First-principles data

Compound & Symmetry & Case & Theory & Remark & Formation energy [eV] \\
\hline
S$_{2}$Sb$_{6}$Se$_{3}$Te$_{4}$ & P1 & neutral vacancy on the Se sublattice (V$_{Se}$) (site 2 of 3), 30-atom cell, from the pure elements & PET-OMat-S+D3(BJ) (machine-learned potential) & - & 1.5 \\
FeMnNi$_{2}$ & P4/mmm & neutral H interstitial defect (H$_{i}$), 32-atom cell, from the pure elements & SevenNet-l3i5 (machine-learned potential) & - & 0.1 \\
MnS$_{2}$ & Pm & neutral vacancy on the S sublattice (V$_{S}$) (site 2 of 4), 24-atom cell, Mn-rich & r2SCAN+rVV10 & doubtful: it includes the strain energy of another functional's geometry & 0.2 \\
MgLaSn & P4/nmm & neutral C interstitial, 24-atom cell, from the pure elements & SevenNet-0 (machine-learned potential) & - & 1.0 \\